First-principles data

formula; system; functional; length of the shortest iridium–carbon bond [angstrom]; longest Ir–C bond length [angstrom]
gaseous (1,3-cyclohexadiene)(methylcyclopentadienyl)iridium (Ir(MeCp)(chd)); Ir atom (bonded to 9 C), isolated molecular species; r2SCAN+rVV10; 2.11; 2.27